| Formula | Space group | System | Method | Remark | Result |
|---|---|---|---|---|---|
| clean (0001) surface of ruthenium | - | Si atom (bonded to H and 3 C) of intact adsorbed SiHMe3, coverage 0.99 × 10¹⁴ cm⁻² | PBEsol ΔSCF on r²SCAN+rVV10 geometries | its lab check passed, but had no case like this; at best metastable, as a reacted form is lower | Si 2p3/2 core-level binding energy relative to E_F (calibrated against one experimental peak) 100.02 eV |
| amorphous InGaZnO4 (cooled at 270 K/ps) | - | O atom (bonded to 3 In; 2.25 Å from the defect) at an O vacancy (charge +2; the missing O was bonded to 3 In and 1 Ga; nearest metals In at 2.0 Å, In at 2.2 Å, Ga at 2.8 Å, In at 2.8 Å and In at 3.5 Å) | LAK on r²SCAN geometries | such values missed their lab check; a learned potential made the glass; the structure isn't a minimum in HSE06; includes a lasting rearrangement of the glass | C_Q(¹⁷O) 5.21 MHz |
| monoclinic HfO2 | - | manganese replacing hafnium (MnHf), charge -1, spin 2, about C1 symmetry, nucleus: Hf with 7 O at 2.04 to 2.25 Å, 3.1 Å from the atom with the most spin | r²SCAN on HSE06 geometries | hardly checked against measurements for such a metal; the isotropic part lacks core polarization | ¹⁷⁷Hf isotropic hyperfine parameter a_iso 4.86 MHz; axial hyperfine constant b of hafnium-177 with A∥ = a + 2b 0.29 MHz |
| gas-phase reaction SiH3Cl → SiH2 + HCl | - | - | ωB97M-V//PBE0-D3(BJ) | not checked against measurements | ΔH_r(T = 298 K) 309.1 kJ mol⁻¹ |
| gas-phase dissociation WO2(OiPr)2 → WO(OiPr)2 + O | - | - | ωB97M-V//ωB97X-D3(BJ) | not checked against measurements | BDE at 0 K 6.79 eV |
| H-passivated Si(100)-2×1 surface (one H per dimer atom) relative to amorphous SiO2 with 4.1 OH groups per nm² | - | initial uptake of dicarbonyl(cyclopentadienyl)(ethyl)ruthenium with no inhibitor, under 10 Pa of precursor | transition-state theory on r²SCAN+rVV10 (no better than guessing on published processes) | this method missed its lab check on sticking probabilities; first steps on ideal surfaces, not a film's selectivity; one patch of a glass that a learned potential made; the slab has a lower form; this approach missed its lab check on selectivity; uptake on SiO2 is rough | log10 of the ratio of the uptake rate on H-terminated Si to that on SiO2 at 150 °C -14.3; log10 of the ratio of the uptake rate on H-terminated Si to that on SiO2 at 250 °C -11.4; log10 of the ratio of the uptake rate on H-terminated Si to that on SiO2 at 350 °C -9.5 |
| Si | - | substitutional chromium atom (CrSi), charge -1, spin 3/2, about C3v symmetry, nucleus: Si with 4 Si at 2.36 Å, 5.95 Å from the atom with the most spin, mean of 6 alike | r²SCAN on HSE06 geometries | - | Voronoi spin population of the atom -0.011 electrons |
| (31-40)-plane 180° domain wall of wz-BeO | - | IDB*-type boundary kinked every 3½ cells, advancing by displacement of its kinks, biaxially strained by +2% in the plane normal to the polar axis | PBEsol | not checked against measurements | domain-wall energy 223.3 mJ/m²; energy barrier for domain-wall motion by one step, per unit area 121.0 mJ/m²; polarization difference across the domain wall 235.9 μC/cm² |
| α-cristobalite SiO2(101) surface with a single-silanol density of 4.9 nm⁻² | - | reaction O-Si(nPr)Cl2* + H → O-Si(nPr)Cl* + HCl (ligand's removal by a hydrogen atom; following O-H* + Si(nPr)Cl3 → O-Si(nPr)Cl2* + HCl; the grafted Si is bonded to one O of the surface), 1.63 nm² surface cell | RPBE//r²SCAN+rVV10 | not checked against measurements | precursor-state adsorption energy before reaction (negative = bound) 0.04 eV; energy of the separated products relative to the separated reactants -0.04 eV; reaction energy excluding product desorption (separated reactants to adsorbed products) -0.06 eV; E_des of the gaseous product 0.03 eV |
| monoclinic ZrO2(-111), hydroxylated (4.5 bridging OH per nm²) | - | reaction O-H* + Ru(EtCp)2 → O-Ru(EtCp)* + EtCpH (Ru(EtCp)2 = bis(ethylcyclopentadienyl)ruthenium) at a full inhibitor layer of acetylacetone (enol) (bound by Hacac + OH* → C5H7O2* + H2O; 3.0 per nm²), less one molecule per cell,, lateral cell area 1.33 nm², under 10 Pa of gas | transition-state theory on rev-vdW-DF2//r²SCAN+rVV10 | not checked against measurements; no saddle was found; the products lie above the transition state; the reference layer relaxed to a lower form; with estimated vibrations | lg of the reactive collision probability at the surface at 250 °C -19.4 |
| Mo | Im-3m, #229 | substrate-free layer, 4.01 nm thick, parallel to the (110) plane, 18 ML, T = 300 K, I ∥ [1-1-1] | RPBE on rescaled r²SCAN geometries | not checked against measurements | conductance per unit width in the ballistic limit 64.4 G₀/nm; G_ballistic/A 1.23 ×10¹⁵ S/m²; Sharvin conductance per unit area relative to the bulk value 1.01; electrical conductivity normalized to the bulk value for the same constant relaxation time 0.904 |
| Al1 Ir1 | Pm-3m, #221 | (110) antiphase boundary, fault vector 1/2[1-11], laterally relaxed away from the ideal geometry, at 2% biaxial compression in the fault plane | RPBE on r²SCAN geometries | the same calculation in r2SCAN missed its lab check | fault energy per unit area 388 mJ/m² |
| NH_ads → H_ads + N_ads on CoSi(100), Co/Si-terminated | - | - | optB88-vdW//rev-vdW-DF2 | the same calculation in rev-vdW-DF2 missed its lab check | reaction barrier measured from the adsorbed reactant 1.44 eV |
| Mg-doped polar orthorhombic HfO2 (Pca2₁) with Mg on 3.12% of cation sites and charge-compensating vacancies on 1.56% of O sites | - | biaxially strained (0%) (001) film, single Hf31MgO63 SQS, coherent polarization reversal through the tetragonal structure | HSE06 on r²SCAN+rVV10 geometries | not checked against measurements; the tetragonal structure is distorted | energy barrier for polarization reversal 64.9 meV per formula unit |
| Al1 N1 | - | interstitial oxygen atom (O_i), q = -2, defect density 1×10²⁰ cm⁻³, without phonon-carrier scattering, orientational average | r²SCAN + T-matrix and Boltzmann transport | this method missed its lab check on dopants that give free carriers; the defect's scattering is probably a little low | drop in κ_lat at room temperature 66 %; 300 K thermal resistivity rise due to defects 5.5 m K/kW |
| Ga1 P1 | - | zinc replacing gallium (ZnGa), charge state -1, free-carrier scattering neglected, defect concentration 1 × 10²⁰ cm⁻³ | r²SCAN + T-matrix and Boltzmann transport | this method missed its lab check on dopants that give free carriers; the defect's scattering is probably a little low | drop in κ_lat at room temperature 11 %; 300 K thermal resistivity rise due to defects 1.2 m K/kW |
| surface dissociation step Rh(C2H5)F3* + * → Rh(C2H5)F2* + F* on Al/Rh-terminated RhAl(110) | - | - | rev-vdW-DF2 | - | transition-state Rh–F bond length for the bond being broken 4.00 Å; abs(ν_imag) at the TS, rigid slab 56 cm⁻¹; Bader charge on the adsorbate in the transition state (net) -2.18 e; zero-point energy correction to the forward activation energy -0.03 eV |
| amorphous oxide of Ga and Zn in the atomic ratio 1:1 | - | Ga atom (neighbours O at 1.82, 1.83 and 1.88 Å; nearest metal Zn at 2.63 Å; 2.72 Å from the defect) with the most spin in its sphere at an O vacancy holding one H (charge 0; as H on metal; the missing O was bonded to 1 Ga and 2 Zn; nearest metals Zn at 1.5 Å, Zn at 2.1 Å, Ga at 2.7 Å, Ga at 3.0 Å and Ga at 3.4 Å) | HSE06 on r²SCAN geometries | a learned potential made the glass; this form is never the stable one in HSE06 | local s spin magnetization inside the PAW sphere 0.093 electrons; p-orbital spin population in the atom's PAW sphere 0.111 electrons; d-orbital spin population in the atom's PAW sphere 0.015 electrons |
| the gas-phase abstraction RhCl(CO)2 + H → Rh(CO)2 + HCl | - | - | transition-state theory with Eckart tunneling on ωB97M-V//ωB97X-D3(BJ) | not checked against measurements; in ωB97M-V at 300 °C it's limited by collisions, so only an upper bound; part of the path wasn't followed, so the barrier may be higher; overstated, as the saddle lies below the reactants | log10 of the fraction of collisions leading to reaction at 100 °C (high-pressure limit) 0.0; log10 of the fraction of collisions leading to reaction at 200 °C (high-pressure limit) 0.0; log10 of the fraction of collisions leading to reaction at 300 °C (high-pressure limit) 0.0; log10 of the fraction of collisions leading to reaction at 400 °C (high-pressure limit) 0.0 |
| N1 Ti1 | - | V_Ti-mediated Sn_Ti diffusion, path: the lowest for long-range travel | PBEsol | a rival form or path lies close; not checked against measurements | energy barrier to migration with the cell volume changed hydrostatically by -1.5% 4.165 eV; energy barrier to migration with the cell volume changed hydrostatically by +1.5% 3.796 eV; diffusion barrier with -2% equibiaxial strain applied in the (001) plane (most favourable orientation) 4.158 eV; diffusion barrier with +2% equibiaxial strain applied in the (001) plane (most favourable orientation) 3.392 eV; E_m under [100] uniaxial stress at -1% strain (most favourable orientation) 3.957 eV; E_m under [100] uniaxial stress at +1% strain (most favourable orientation) 3.849 eV |
| amorphous TiO2 | - | reaction Ti-O + HF → Ti-F + H-O of one molecule with one Ti-O bond, at one 1.88 Å bond picked for a low transition state, with the attacked Ti bonded to 6 O, and the leaving O to 3 Ti at angles of 94° and 131° to the bond | transition-state theory on r²SCAN+rVV10 | not checked against measurements; a learned potential made the glass; the attacked bond doesn't fully break; a higher saddle may lie on the way; no tunnelling or back reaction | log10 prefactor (s⁻¹, incl. ZPE term, 25 °C) 13.3; log10 prefactor (s⁻¹, incl. ZPE term, 400 °C) 12.7; log10 prefactor (s⁻¹, incl. ZPE term, 900 °C) 12.4 |
| zircon-type HfSiO4 | - | titanium–hydrogen complex (Ti_Hf–H_i), charge +1, C1 symmetry, local vibrational mode: the 2nd highest of 4, a bend or wag of H across its bond to O | r²SCAN | may lie within the host's longitudinal optical band | KE(defect H)/KE(mode) 0.84; fraction of the mode's kinetic energy on one O atom 0.99 Å from the defect H atom 0.05; mode KE fraction on one nearby Si 0.04; angle of the mode eigenvector to the crystallographic c axis at the defect's hydrogen atom 64 deg |
| β-Si3N4(0001) slab terminated by 6.0 NH2 and 6.0 NH per square nanometer of surface | - | Hf atom (bonded to 4 O, and to N of the surface) of intact adsorbed Hf(OEt)4, coverage 0.67 × 10¹⁴ cm⁻² | r²SCAN ΔSCF on r²SCAN+rVV10 geometries | its lab check passed, but had no case like this; its calibration, in a metal, may not carry over; less sure for a transition metal in a compound | BE(Hf 4f7/2) relative to E_vac of the surface prior to adsorption (single-line experimental calibration) 20.10 eV |
| (0001)-oriented wurtzite-type GaN between W-terminated WN(0001) electrodes at zero bias | - | 8 cation planes thick, NiAs-type WN strained to fit the film, single domain | RPBE on r²SCAN+rVV10 geometries | the same calculation in HSE06 missed its lab check; an interface reacted; carriers spilled into the film in r2SCAN+rVV10, so barriers and fields reflect a pinned band edge, not the interface; in GaN, electron barriers came out too high and hole barriers too low | Φ_n (P pointing away from the interface) -0.44 eV; n-type Schottky barrier with polarisation pointing towards the interface 0.12 eV; hole barrier Φ_h at the interface with negative bound polarization charge 2.44 eV; φ_Bp at the interface where P points from the film into the electrode 1.88 eV |